First-principles data

Q: What does MACE-MPA-0 (machine-learned potential) give for Cu4AgIn (Cmmm, No. 65)?
A: The volume per atom is 14.6 Å3/atom.